hybrid DFT (HSE06) gives Cd2Zn4STe4Se in Cm an energy of mixing from Cd2Zn4STe5 and Cd2Zn4SSe5 in the Cm structure of 14.16 meV/atom.